With DFT (r2SCAN), we obtain for BaPdGe (P2_13) a net magnetization of 0.00 μB/atom.
Calculations on Sr5NiPd3Zn (Cmc21) with DFT (r2SCAN) yield a net magnetization of 0.00 μB/atom.
With DFT (r2SCAN), we obtain for Sr2Ca3SF8 (P-3m1) a net magnetization of 0.00 μB/atom.
With DFT (r2SCAN), we obtain for Sn2O (Ibam) a net magnetization of 0.00 μB/atom.